{"compound": "IGZO (ZnInGaO4)", "space_group": "R3m", "system": "Y_In, ordered model, q = 0, defect density 1e20 cm⁻³, orientational average", "method": "HSE06 (partly with r²SCAN force constants) + T-matrix and Boltzmann transport", "remark": "the same calculation in r2SCAN missed its lab check; the real, disordered material conducts heat much less well", "κ_lat at 300 K with boundary scattering (L = 20 nm) [W/m-K]": 5.77, "κ_lat at 300 K with boundary scattering (L = 100 nm) [W/m-K]": 10.4, "κ_lat at 300 K with boundary scattering (L = 1000 nm) [W/m-K]": 17.7}
{"compound": "aluminium nitride (AlN)", "system": "Sb_Al, q = +2, w/o free-carrier scattering, directional avg.", "method": "PBEsol (partly with r²SCAN force constants) + T-matrix and Boltzmann transport", "remark": "the same calculation in r2SCAN missed its lab check on dopants that give free carriers; the defect's scattering is probably a little low", "k_L (300 K, defect conc. 1e17 cm⁻³) [W/m-K]": 311, "κ_ph (T = 300 K, n_def = 1 × 10¹⁸ cm⁻³) [W/m-K]": 299, "κ_ph (T = 300 K, n_def = 1 × 10¹⁹ cm⁻³) [W/m-K]": 238, "lattice heat conductivity for 1 × 10²⁰ defects per cubic centimetre at 300 K [W/m-K]": 116, "lattice thermal conductivity at 300 K for a defect concentration of 1 × 10²¹ cm⁻³ [W/m-K]": 33.9}
{"compound": "4H-carborundum", "system": "Sn_C, 4H polytype, hexagonal C site, neutral charge state, defect concentration 1 × 10²⁰ cm⁻³, orientationally averaged", "method": "PBEsol (partly with r²SCAN force constants) + T-matrix and Boltzmann transport", "remark": "the same calculation in r2SCAN missed its lab check; from a small supercell, whose images affect the defect strongly", "κ_lat at 300 K with boundary scattering (L = 20 nm) [W/m-K]": 23.4, "κ_lat at 300 K with boundary scattering (L = 100 nm) [W/m-K]": 47.4, "κ_lat at 300 K with boundary scattering (L = 1000 nm) [W/m-K]": 74.7}
{"compound": "α-aluminum(III) oxide", "system": "Co_Al, direction-averaged, at a neutral defect density of 1e20 cm^-3", "method": "PBEsol (partly with r²SCAN force constants) + T-matrix and Boltzmann transport", "remark": "the same calculation in r2SCAN missed its lab check", "κ_lat at 300 K with boundary scattering (L = 20 nm) [W/m-K]": 12.0, "κ_lat at 300 K with boundary scattering (L = 100 nm) [W/m-K]": 19.7, "κ_lat at 300 K with boundary scattering (L = 1000 nm) [W/m-K]": 28.8}
{"compound": "monoclinic zirconium(IV) oxide", "system": "Sb_Zr, q = +1, w/o free-carrier scattering, directional avg.", "method": "r²SCAN + T-matrix and Boltzmann transport", "remark": "this method missed its lab check on dopants that give free carriers; the defect's scattering is probably a little low; the host's anharmonic force constants fit less well than usual", "k_L (300 K, defect conc. 1e17 cm⁻³) [W/m-K]": 10.8, "κ_ph (T = 300 K, n_def = 1 × 10¹⁸ cm⁻³) [W/m-K]": 10.7, "κ_ph (T = 300 K, n_def = 1 × 10¹⁹ cm⁻³) [W/m-K]": 10.5, "lattice heat conductivity for 1 × 10²⁰ defects per cubic centimetre at 300 K [W/m-K]": 8.88, "lattice thermal conductivity at 300 K for a defect concentration of 1 × 10²¹ cm⁻³ [W/m-K]": 5.00}
{"compound": "magnesium monoxide (MgO)", "system": "B_i, charge state +3, free-carrier scattering neglected, defect concentration 1 × 10²⁰ cm⁻³", "method": "r²SCAN + T-matrix and Boltzmann transport", "remark": "this method missed its lab check on dopants that give free carriers; the defect's scattering is probably a little low", "κ_lat at 300 K with boundary scattering (L = 20 nm) [W/m-K]": 14.1, "κ_lat at 300 K with boundary scattering (L = 100 nm) [W/m-K]": 20.8, "κ_lat at 300 K with boundary scattering (L = 1000 nm) [W/m-K]": 27.8}
{"compound": "cubic aluminum monophosphide", "system": "Si_Al, charge state +1, free-carrier scattering neglected, defect concentration 1 × 10²⁰ cm⁻³", "method": "PBEsol (partly with r²SCAN force constants) + T-matrix and Boltzmann transport", "remark": "the same calculation in r2SCAN missed its lab check on dopants that give free carriers; the defect's scattering is probably a little low", "κ_lat at 300 K with boundary scattering (L = 20 nm) [W/m-K]": 11.0, "κ_lat at 300 K with boundary scattering (L = 100 nm) [W/m-K]": 24.8, "κ_lat at 300 K with boundary scattering (L = 1000 nm) [W/m-K]": 49.0}
{"compound": "monoclinic hafnium(IV) oxide", "system": "Si_Hf, q = -2, defect density 1×10²⁰ cm⁻³, without phonon-carrier scattering, orientational average", "method": "HSE06 (partly with r²SCAN force constants) + T-matrix and Boltzmann transport", "remark": "the same calculation in r2SCAN missed its lab check on dopants that give free carriers; the defect's scattering is probably a little low; the host's anharmonic force constants fit less well than usual", "lattice thermal conductivity at 300 K with defect scattering from force-constant changes only [W/m-K]": 10.3}
{"compound": "β-Ga2O3", "space_group": "C2/m", "system": "vacancy on Ga's site, tetrahedral Ga site, charge -3, no free-carrier scattering, averaged over directions", "method": "PBEsol (partly with r²SCAN force constants) + T-matrix and Boltzmann transport", "remark": "the same calculation in r2SCAN missed its lab check on dopants that give free carriers; the defect's scattering is probably a little low; the change in the bonds probably reaches beyond the atoms calculated; a lower structure may have been missed; this charge state may not be the stable one", "k_L (300 K, defect conc. 1e17 cm⁻³) [W/m-K]": 17.0, "κ_ph (T = 300 K, n_def = 1 × 10¹⁸ cm⁻³) [W/m-K]": 16.9, "κ_ph (T = 300 K, n_def = 1 × 10¹⁹ cm⁻³) [W/m-K]": 16.2, "lattice heat conductivity for 1 × 10²⁰ defects per cubic centimetre at 300 K [W/m-K]": 12.3, "lattice thermal conductivity at 300 K for a defect concentration of 1 × 10²¹ cm⁻³ [W/m-K]": 5.80}
{"compound": "indium monoarsenide (InAs)", "system": "Fe_In, defect conc. 1E20/cm³, zero charge, 5 unpaired e⁻", "method": "r²SCAN + T-matrix and Boltzmann transport", "remark": "this method missed its lab check; leaves out scattering by the defect's spin or reorientation; the host's gap nearly or wholly closes in this functional", "κ_lat at 300 K with boundary scattering (L = 20 nm) [W/m-K]": 2.93, "κ_lat at 300 K with boundary scattering (L = 100 nm) [W/m-K]": 6.23, "κ_lat at 300 K with boundary scattering (L = 1000 nm) [W/m-K]": 12.5}
{"compound": "zinc-blende boron nitride", "system": "As_N, neutral charge state", "method": "r²SCAN + T-matrix and Boltzmann transport", "remark": "this method missed its lab check", "k_L (300 K, defect conc. 1e17 cm⁻³) [W/m-K]": 810, "κ_ph (T = 300 K, n_def = 1 × 10¹⁸ cm⁻³) [W/m-K]": 780, "κ_ph (T = 300 K, n_def = 1 × 10¹⁹ cm⁻³) [W/m-K]": 638, "lattice heat conductivity for 1 × 10²⁰ defects per cubic centimetre at 300 K [W/m-K]": 336, "lattice thermal conductivity at 300 K for a defect concentration of 1 × 10²¹ cm⁻³ [W/m-K]": 108}
{"compound": "zinc-blende BP", "space_group": "F-43m", "system": "W on B's site, charge +1, 2 unpaired electrons, no free-carrier scattering", "method": "HSE06 (partly with r²SCAN force constants) + T-matrix and Boltzmann transport", "remark": "the same calculation in r2SCAN missed its lab check on dopants that give free carriers; leaves out scattering by the defect's spin or reorientation; rough, as it's largely extrapolated to long waves; from a small supercell, whose images affect the defect strongly", "lattice thermal conductivity at 300 K for a defect concentration of 1 × 10²¹ cm⁻³ [W/m-K]": 27.4}